compound & system & functional & electron work function [eV] \\
\hline
TaMoS4 & sheet & DFT (LDA) & 6.24 \\
TaTeSe & 2D sheet, ε$_{yy}$ = +2.4%, other strain components zero, y in-plane and ⊥ shortest lattice vector & DFT (r2SCAN) & 5.21 \\